Computed values

formula; system; functional; remark; defect effective U parameter centered on charge state 0 [eV]
Sb on Si's site near the interface of SiO2 on the polar faces of 4H-SiC; 1.3 Å into the 4H-SiC from interface 2, the C face, (000-1), of 4H-SiC against SiO2, at a site bonded to 4 C; DFT-HSE06; "one site in one model; includes a wider rearrangement of the stack; not converged with the cell's size; this method missed its lab check"; -2.87